Simulation summary

When BaMgAg2V2O8 (space group P-3) (uniaxial strain ε = +0.75% along [1-100]) is calculated with r2SCAN, the average volume per atom is 13.6 Å³/atom.

We ran PBEsol on LaTiZnGe2 (space group I-4m2) and found that its bulk elastic modulus is 91 GPa.